Simulation summary

- amorphous SiO2 with 4.1 OH per nm², MoO2Cl2 adsorbed on a full inhibitor layer of (diethylamino)trimethylsilane (bound by SiMe3(NEt2) + H* → SiC3H9* + C4H11N; 2.8 per nm²), 1.45 nm² cell, gas at 10 Pa: transition-state theory on optB88-vdW//r2SCAN+rVV10 (remark: not checked against measurements; one patch of a glass that a learned potential made; the slab has a lower form; with estimated vibrations) lg θ_eq for molecular adsorption at 400 °C, with no reactions considered -8.8